Task: estimate the transition-state theory on rev-vdW-DF2//r2SCAN+rVV10 result for the reaction MoCp2H2 → C10H11Mo* + H* (by C-H scission; MoCp2H2 = bis(cyclopentadienyl)dihydridomolybdenum) at a full inhibitor layer of butanethiol (bound by BuSH → C4H9S* + ½ H2; 6.1 per nm²), less one molecule per cell, on bare W(110) slab (in-plane cell area 1.48 nm², pressure of the gas 10 Pa) (remark: not checked against measurements; an unconfirmed saddle; the inhibitors move aside, over an unknown barrier; the reference layer relaxed to a lower form; with estimated vibrations).
Answer: Arrhenius activation energy of the reaction from the adsorbed state (250 °C) 1.04 eV, log10 of the rate constant of the reaction from the adsorbed state in s⁻¹ (250 °C) 2.2, log10 of the reverse rate constant in s⁻¹ (250 °C) 8.5 and log10 of the reaction probability per collision (250 °C) -11.5

Q: What does transition-state theory on rev-vdW-DF2//r2SCAN+rVV10 give for the reaction Ru(PhEt)(Et-chd) → Ru(Et-chd)* + PhEt* (Ru(PhEt)(Et-chd) = (1-ethyl-1,4-cyclohexadiene)(ethylbenzene)ruthenium) at a full inhibitor layer of acetylacetone (enol) (bound by Hacac → C5H7O2* + ½ H2; 2.7 per nm²), less one molecule per cell, on bare Cu(111) (1.48 nm² cell, gas at 10 Pa) (remark: not checked against measurements; from a constrained structure, not a true saddle; the inhibitors move aside, over an unknown barrier; with estimated vibrations)?
A: The Arrhenius activation energy of the reaction from the adsorbed state (250 °C) is 0.34 eV, the log10 of the rate constant of the reaction from the adsorbed state in s⁻¹ (250 °C) is 10.7, the log10 of the reverse rate constant in s⁻¹ (250 °C) is 10.7 and the log10 of the forward rate per site in s⁻¹, ignoring the reverse reaction (250 °C) is 3.8.

Task: estimate the transition-state theory on rev-vdW-DF2//r2SCAN+rVV10 result for the reaction Ru(tmm)(CO)3 → Ru(tmm)(CO)2* + CO* (Ru(tmm)(CO)3 = tricarbonyl(trimethylenemethane)ruthenium) at a full inhibitor layer of butanethiol (bound by BuSH → C4H9S* + ½ H2; 5.0 per nm²) on Mo(110), with half a layer of O in threefold hollows (2×1) (1.82 nm² cell, gas at 10 Pa) (remark: not checked against measurements; a higher saddle may lie on the way; with estimated vibrations).
Answer: Arrhenius activation energy of the reaction from the adsorbed state (250 °C) 3.33 eV, log10 of the rate constant of the reaction from the adsorbed state in s⁻¹ (250 °C) -19.7, log10 of the reverse rate constant in s⁻¹ (250 °C) -3.1 and log10 of the reaction probability per collision (250 °C) -33.8

Q: What does transition-state theory on r2SCAN+rVV10 give for the reaction [C4H7O]* + Mo(CO)6 → [C4H7O]Mo(CO)5* + CO at a full inhibitor layer of butanal (bound by butanal → C4H7O* + ½ H2; 5.6 per nm²) on bare TiN(100) (1.78 nm² cell, gas at 10 Pa) (remark: not checked against measurements; an unconfirmed saddle; with estimated vibrations)?
A: The Arrhenius activation energy of the reaction from the adsorbed state (250 °C) is 2.52 eV, the log10 of the prefactor of the reaction from the adsorbed state in s⁻¹ (250 °C) is 10.6, the log10 of the rate constant of the reaction from the adsorbed state in s⁻¹ (250 °C) is -13.7, the log10 of the reverse rate constant in s⁻¹ (250 °C) is 9.2 and the log10 of the reaction probability per collision (250 °C) is -25.8.

Task: estimate the transition-state theory on rev-vdW-DF2//r2SCAN+rVV10 result for the reaction Si-H* + RuO4 → Si-(RuO4·H)* on Si(110) slab with one H adsorbed on each Si atom of the top layer (in-plane cell area 1.25 nm², pressure of the gas 10 Pa) (remark: this method missed its lab check on sticking probabilities; a lower path may exist; a lower, reacted state exists; an electron probably moves on adsorption).
Answer: Arrhenius activation energy of the reaction from the adsorbed state (250 °C) 0.08 eV and log10 of the rate constant of the reaction from the adsorbed state in s⁻¹ (250 °C) 11.1

Task: estimate the transition-state theory on rev-vdW-DF2//r2SCAN+rVV10 result for the reaction [C4H9S]* + MoO2Cl2 → Cl* + [C4H9S]MoO2Cl at a full inhibitor layer of butanethiol (bound by BuSH → C4H9S* + ½ H2; 5.7 per nm²), less one molecule per cell, on Ru(0001), with a quarter layer of O in hcp hollows (2×2) (1.76 nm² cell, gas at 10 Pa) (remark: not checked against measurements; from a constrained structure, not a true saddle; the reference layer relaxed to a lower form; the top may be a constrained point on the way into the layer; with estimated vibrations).
Answer: Arrhenius activation energy of the reaction from the adsorbed state (400 °C) 0.75 eV, log10 of the rate constant of the reaction from the adsorbed state in s⁻¹ (400 °C) 7.3, log10 of the reverse rate constant in s⁻¹ (400 °C) 10.4 and log10 of the reaction probability per collision (400 °C) -7.1

Task: estimate the transition-state theory on optB88-vdW//r2SCAN+rVV10 result for the reaction O-H* + InCp → O-In* + CpH (InCp = (cyclopentadienyl)indium) at a full inhibitor layer of (dimethylamino)trimethylsilane (bound by SiMe3(NMe2) + H* → SiC3H9* + C2H7N; 2.7 per nm²) on amorphous Al2O3 with 7.2 OH per nm² (1.11 nm² cell, gas at 10 Pa) (remark: not checked against measurements; one patch of a glass that a learned potential made; the slab has a lower form; with estimated vibrations).
Answer: Arrhenius activation energy of the reaction from the adsorbed state (250 °C) 0.79 eV, log10 of the rate constant of the reaction from the adsorbed state in s⁻¹ (250 °C) 4.8, log10 of the reverse rate constant in s⁻¹ (250 °C) 3.1, log10 of the rate constant of desorption of the gaseous product in s⁻¹ (250 °C) 12.1 and log10 of the reaction probability per collision (250 °C) -5.3

Q: What does transition-state theory on optB88-vdW//r2SCAN+rVV10 give for the reaction O-H* + Si2H6 → O-SiH2(SiH3)* + H2 on amorphous HfO₂ film surface with an areal OH density of 6.7/nm² (in-plane cell area 1.19 nm², pressure of the gas 10 Pa) (remark: r2SCAN+rVV10 missed its lab check on sticking probabilities; one patch of a glass that a learned potential made)?
A: The Arrhenius activation energy of the reaction from the adsorbed state (250 °C) is 0.72 eV, the log10 of the rate constant of the reaction from the adsorbed state in s⁻¹ (250 °C) is 3.8, the log10 of the reverse rate constant in s⁻¹ (250 °C) is 2.6 and the log10 of the reaction probability per collision (250 °C) is -5.9.

Q: What does transition-state theory on optB88-vdW//r2SCAN+rVV10 give for the reaction Co(CO)3(NO) → Co(CO)2(NO)* + CO at a full inhibitor layer of (dimethylamino)trimethylsilane (bound by SiMe3(NMe2) + H* → SiC3H9* + C2H7N; 0.7 per nm²) on SiOCH, modeled as methylated amorphous SiO₂ with 2.8 Si-CH₃ and 1.4 OH per nm² (in-plane cell area 1.45 nm², pressure of the gas 10 Pa) (remark: not checked against measurements; from a constrained structure, not a true saddle; one patch of a glass that a learned potential made; the slab may have a lower form; with estimated vibrations)?
A: The Arrhenius activation energy of the reaction from the adsorbed state (250 °C) is 1.36 eV, the log10 of the rate constant of the reaction from the adsorbed state in s⁻¹ (250 °C) is 0.2, the log10 of the reverse rate constant in s⁻¹ (250 °C) is 12.1 and the log10 of the reaction probability per collision (250 °C) is -10.7.

Task: estimate the transition-state theory on optB88-vdW//r2SCAN+rVV10 result for the reaction [C4H9S]* + MoCl5 → Cl* + [C4H9S]MoCl4 at a full inhibitor layer of butanethiol (bound by BuSH → C4H9S* + ½ H2; 6.1 per nm²) on bare Co(0001) slab (in-plane cell area 1.47 nm², pressure of the gas 10 Pa) (remark: not checked against measurements; a higher saddle may lie on the way; an inhibitor lifts off the surface, over an unknown barrier; from a constrained structure, not a true saddle; includes a rearrangement of the surface; the adsorbed precursor is ionized, so this holds only at about one per cell; the top may be a constrained point on the way into the layer; with estimated vibrations).
Answer: Arrhenius activation energy of the reaction from the adsorbed state (400 °C) 2.91 eV and log10 of the rate constant of the reaction from the adsorbed state in s⁻¹ (400 °C) -9.7

Task: estimate the transition-state theory on optB88-vdW//r2SCAN+rVV10 result for the reaction MoO2Cl2 → MoO2Cl* + Cl* at a full inhibitor layer of butanethiol (bound by BuSH → C4H9S* + ½ H2; 6.5 per nm²) on clean NiAl(110) (in-plane cell area 0.92 nm², pressure of the gas 10 Pa) (remark: not checked against measurements; an inhibitor lifts off the surface, over an unknown barrier; from a constrained structure, not a true saddle; includes a rearrangement of the surface; the inhibitors move aside, over an unknown barrier; the top may be a constrained point on the way into the layer; with estimated vibrations).
Answer: Arrhenius activation energy of the reaction from the adsorbed state (400 °C) 1.05 eV, log10 of the rate constant of the reaction from the adsorbed state in s⁻¹ (400 °C) 3.4 and log10 of the forward rate per site in s⁻¹, ignoring the reverse reaction (400 °C) -4.8

Task: estimate the transition-state theory on HSE06-D3(BJ)//r2SCAN+rVV10 result for the reaction MoF6 → MoF5* + F* on hydroxylated wurtzite ZnO(0001), with 5.6 bridging OH per nm² (1.08 nm² cell, gas at 10 Pa) (remark: r2SCAN+rVV10 missed its lab check on sticking probabilities; includes a rearrangement of the surface; other bonds change too; the polar slab has an unscreened field).
Answer: Arrhenius activation energy of the reaction from the adsorbed state (250 °C) 0.16 eV, log10 of the rate constant of the reaction from the adsorbed state in s⁻¹ (250 °C) 11.6 and log10 of the forward rate per site in s⁻¹, ignoring the reverse reaction (250 °C) 4.2